With r²SCAN, we obtain for a (010)-oriented surface of orthorhombic TiNbMoCo [Imm2] (thickness t = 6.4 Å) a density of states within about 0.2 eV of the Fermi energy of 1.269 states/eV per atom.

With optB88-vdW, we obtain for the (100) surface of HfB [Cmcm] (10.5 Å film) a density of states within about 0.2 eV of the Fermi energy of 0.452 states/eV per atom.

Calculations on a (001)-oriented surface of monoclinic Pt3Sn4 [C2/m] (thickness t = 16.2 Å) with HSE yield a density of states within about 0.2 eV of the Fermi energy of 0.351 states/eV per atom.

With r2SCAN+D3(BJ)-ATM, we obtain for a (010)-oriented surface of monoclinic AgCu3Au4Sn4 [C2/m] (thickness t = 13.1 Å) (remark: doubtful: the k-mesh, or the interpolation on it, may be too coarse) a density of states within about 0.2 eV of the Fermi energy of 0.415 states/eV per atom.

With r2SCAN+rVV10, we obtain for a (001)-oriented surface of monoclinic Sc2NiCu6 [C2/m] (thickness t = 11.2 Å) a density of states within about 0.2 eV of the Fermi energy of 0.550 states/eV per atom.

Calculations on tetragonal HfZrNb2Si2 [I4mm] with rev-vdW-DF2 yield a density of states within about 0.2 eV of the Fermi energy of 0.466 states/eV per atom.

With MGGAC, we obtain for a (001)-oriented surface of monoclinic Ag2Al [C2/c] (thickness t = 6.9 Å) (remark: doubtful) a density of states within about 0.2 eV of the Fermi energy of 0.461 states/eV per atom.

With MS1, we obtain for a (10-11)-oriented surface of rhombohedral Mg2Sc2Pt3 [R-3m] (thickness t = 11.6 Å) a density of states within about 0.2 eV of the Fermi energy of 0.498 states/eV per atom.